Calculated properties

Formula, Space group, System, Functional, Share of Te p at the top of a free layer's filled states [%], Share of I s at the bottom of a free layer's empty states [%], Share of I p at the bottom of a free layer's empty states [%], Share of Sb s at the bottom of a free layer's empty states [%], Share of Sb p at the bottom of a free layer's empty states [%], Share of Te s at the bottom of a free layer's empty states [%]
SbTeI (antimony telluroiodide), P3m1, orbitals: I Sb Te, r²SCAN+rVV10, 47, 5, 11, 0.00, 66, 8